{"compound": "RaPoI", "space_group": "Immm", "method": "r2SCAN+rVV10 shifted to the HSE06 gap", "computed onset above band gap [eV]": 1.83, "onset of direct absorption at 10 per μm [eV]": 2.81, "direct absorption at 589 nm [per μm]": 0.068, "efficiency of an ideal solar cell 0.5 μm thick by direct absorption [%]": 4.3}
{"compound": "Ca₂ZnSbAs", "space_group": "P2₁/m", "method": "r2SCAN+rVV10", "elastic constant (C11) [GPa]": 56.2, "elastic constant (C12) [GPa]": 25.6, "elastic constant (C13) [GPa]": 19.6, "elastic constant (C22) [GPa]": 112, "elastic constant (C23) [GPa]": 23.7, "elastic constant (C33) [GPa]": 54.8}
{"compound": "Ni12GaAs3", "space_group": "P4/mmm", "method": "r²SCAN", "reflectance (450 nm) [%]": 55, "reflectance (550 nm) [%]": 67, "reflectance (633 nm) [%]": 71, "reflectance (650 nm) [%]": 71}
{"compound": "YAgSnSe₃", "space_group": "Cmcm", "method": "r²SCAN", "electron effective mass [m_e]": 0.43}
{"compound": "CePrN₂", "space_group": "R3̄m", "method": "r²SCAN", "mean Bader basin volume (Ce) [Å³]": 17.8, "mean Bader basin volume (Pr) [Å³]": 18.8, "mean Bader basin volume (N) [Å³]": 15.5}
{"compound": "Ca₂Ir₂Al", "space_group": "C2/c", "method": "r²SCAN", "permittivity at 633 nm (ε1)": 2.4, "permittivity at 633 nm (ε2)": 16}
{"compound": "CoRhGe₂", "space_group": "Pmc2₁", "method": "r²SCAN", "formation energy [eV/atom]": -0.31}
{"compound": "Sc₁₀In₃Bi₃", "space_group": "P6̄2m", "method": "r²SCAN", "formation energy [eV/atom]": -0.61}
{"compound": "YPd₃Au₂", "space_group": "Cmmm", "method": "r²SCAN", "mean Bader charge (Y) [e]": 1.79, "mean Bader charge (Pd) [e]": -0.31, "mean Bader charge (Au) [e]": -0.43}
{"compound": "RbAgCl₂", "space_group": "Cmcm", "method": "r2SCAN+rVV10", "electron mass (along a) [m_e]": 0.37, "electron mass (along c) [m_e]": 0.45, "electron mass (along b) [m_e]": 0.46}
{"compound": "PbAcInCl₆", "space_group": "P4₂nm", "method": "r2SCAN+rVV10", "computed least direct gap with spin-orbit coupling [eV]": 2.78}
{"compound": "BaPd₅Sn₃", "space_group": "Cmcm", "method": "r²SCAN", "interband ε2 (0.5 eV)": 79, "interband ε2 (0.75 eV)": 55, "interband ε2 (1 eV)": 40, "interband ε2 (1.25 eV)": 30, "interband ε2 (1.5 eV)": 20, "interband ε2 (2 eV)": 14}
{"compound": "NaLiNpBr₆", "space_group": "P3̄1c", "method": "r2SCAN+rVV10", "electron density of states mass [m_e]": 22, "effective density of conduction states at 300 K [per cm³]": 2.5e+21, "distance to the next conduction band of its spin [eV]": 0.00, "hole mass [m_e]": 28, "hole density of states mass [m_e]": 11, "effective density of valence states at 300 K [per cm³]": 9.4e+20}
{"compound": "Sc₂NiAg", "space_group": "P4/mmm", "method": "r²SCAN", "reflectance (450 nm) [%]": 37, "reflectance (550 nm) [%]": 40, "reflectance (633 nm) [%]": 37, "reflectance (650 nm) [%]": 38}
{"compound": "Ca₃Ir₄Si₄", "space_group": "Immm", "method": "r²SCAN", "permittivity at 633 nm (ε1)": 0.10, "permittivity at 633 nm (ε2)": 17}
{"compound": "Bi₃InTe₆", "space_group": "R3m", "method": "HSE", "computed band gap [eV]": 0.49}
{"compound": "NdMg₂Ag", "space_group": "Fm3̄m", "method": "r²SCAN", "wavelength (dip in reflectance) [nm]": 630, "reflectance (dip in reflectance) [%]": 43}
{"compound": "Mg₂Au₄AlSn", "space_group": "R3̄m", "system": "119Sn nuclear gamma resonance (NGR) spectrum", "method": "r²SCAN", "isomer shift against CaSnO3 or SnO2 (Sn) [mm/s]": 2.22, "quadrupole splitting (Sn) [mm/s]": -0.52, "field gradient Vzz (Sn) [×10²¹ V/m²]": 6.24, "field gradient's asymmetry (Sn)": 0.00}
{"compound": "ZnPt₂AuO₆", "space_group": "Cmmm", "method": "r²SCAN", "unscreened plasma energy of free electrons [eV]": 2.43, "least unscreened plasma energy over polarisations [eV]": 1.27, "lowest plasmon [eV]": 1.11, "width of clear window above plasmon [eV]": 1.13, "sunlight absorbed by an opaque piece [%]": 72, "daylight through a 10 nm film [%]": 69}
{"compound": "Ir₂Zn₆Ga", "space_group": "C2/m", "method": "r²SCAN", "mean interband ε2 from 800 to 2500 nm": 30}
{"compound": "LaPdIn₅", "space_group": "P4/mmm", "method": "r²SCAN", "states at the Fermi level per eV per atom of its element (La 5d)": 0.52, "states at the Fermi level per eV per atom of its element (La 4f)": 0.17, "states at the Fermi level per eV per atom of its element (Pd 4d)": 0.20, "states at the Fermi level per eV per atom of its element (In 5s)": 0.080, "states at the Fermi level per eV per atom of its element (In 5p)": 0.30}
{"compound": "CaLaNi₂Ge₄", "space_group": "Amm2", "method": "r²SCAN", "states at the Fermi level per eV per atom of its element (Ca 3d)": 0.23, "states at the Fermi level per eV per atom of its element (La 5d)": 0.47, "states at the Fermi level per eV per atom of its element (La 4f)": 0.078, "states at the Fermi level per eV per atom of its element (Ni 3d)": 0.51, "states at the Fermi level per eV per atom of its element (Ge 4s)": 0.047, "states at the Fermi level per eV per atom of its element (Ge 4p)": 0.27}
{"compound": "LaPdZnSi₂", "space_group": "I4̄m2", "method": "r²SCAN", "width of hyperbolic range [eV]": 0.00, "mean interband ε2 from 800 to 2500 nm": 22}
{"compound": "SrMn₃Al₉", "space_group": "C2/m", "method": "r²SCAN", "bulk modulus [GPa]": 78}
{"compound": "Ba6AsTe2At3", "space_group": "C2/m", "method": "r2SCAN+rVV10", "mean Bader charge (Ba) [e]": 1.28, "mean Bader charge (As) [e]": -1.98, "mean Bader charge (Te) [e]": -1.52, "mean Bader charge (At) [e]": -0.88}
{"compound": "C₃₀H₃₀N₄O₈", "space_group": "P1̄", "method": "r2SCAN+rVV10", "electrons per atom (filled shells, C 2p)": 2.6, "band centre from the valence band top (filled shells, C 2p) [eV]": -5.85, "electrons per atom (filled shells, H 1s)": 0.6, "band centre from the valence band top (filled shells, H 1s) [eV]": -6.23, "electrons per atom (filled shells, O 2p)": 4.7, "band centre from the valence band top (filled shells, O 2p) [eV]": -4.85}
{"compound": "RbNiCoCl₆", "space_group": "P312", "method": "r2SCAN+U+rVV10 shifted to the HSE06 gap", "refractive index at 589 nm (across c)": 1.95, "refractive index at 589 nm (along c)": 1.87}
{"compound": "Ba₇Sr₈", "space_group": "P4₂/mnm", "method": "r²SCAN", "volume [Å³/atom]": 62.0}
{"compound": "Ba₆BiSb₂As", "space_group": "P2₁/c", "method": "r2SCAN+rVV10", "energy above hull [meV/atom]": 78, "cohesive energy [eV/atom]": 3.66, "density [g/cm³]": 4.87, "formation energy with spin-orbit coupling [eV/atom]": -1.209}
{"compound": "V4Mo2Ge3C3", "space_group": "C2/c", "method": "r²SCAN", "resistivity times mean free path along worst axis [×10⁻¹⁶ Ω m²]": 12.9}
{"compound": "NiCu₂Zn₂", "space_group": "Cmmm", "method": "r²SCAN", "density [g/cm³]": 8.61}
{"compound": "AgCuTiTe₃", "space_group": "C2/m", "method": "r2SCAN+rVV10", "electron density of states mass [m_e]": 2.1, "effective density of conduction states at 300 K [per cm³]": 7.9e+19, "distance to the next conduction band [eV]": 0.30, "hole mass [m_e]": 0.42, "hole density of states mass [m_e]": 1.3, "effective density of valence states at 300 K [per cm³]": 3.6e+19}